First-principles data

At the ωB97M-V/SMD//B3LYP-D4 level, the second transition state in the aqueous oxidation of the Si-Si bond of Si(OH)3-SiH2F (a cluster model of silicon) by peracetic acid (3 further explicit waters, etchant at 1 mol/L, multistep oxidation; at this point: Si-O forms, Si-Si breaks and O-O breaks) shows a Si-Si Wiberg bond order (bond to the leaving group) of 0.71, an intrinsic atomic orbital charge on the central Si of 1.47 e, an intrinsic atomic orbital charge on the leaving Si of 0.94 e and a Si-O Wiberg bond order (forming bond) of 0.24.